| crystal | system | functional | result |
|---|---|---|---|
| Si0.5Ge0.5(100) with OH on each dimer's Si and H on its Ge, alternating sides along the row | recoil ejection of GeH from the surface, outward-normal kick to the whole GeH group, 2 Ge-Ge and 1 Ge-Si bonds to the surface, Ge 2.09 Å below the highest atom, 1.22 nm² cell, 0 K | DFT-r2SCAN | mean d_Ge-Ge to the surface prior to the kick 2.45 Å; germanium–silicon bond length to the surface before the kick 2.47 Å; Ge-H bond length within the group before the kick 1.55 Å; net Bader charge on the group before the kick -0.09 e |
| clean Ge(100)-p(2×2) with buckled dimers | recoil ejection of Ge from the surface, recoil direction 50° off the outward surface normal, random unblocked azimuth, given to an outermost Ge atom with 3 Ge-Ge bonds to the surface, 1.28 nm² supercell, 0 K | DFT-r2SCAN | mean d_Ge-Ge to the surface prior to the kick 2.53 Å |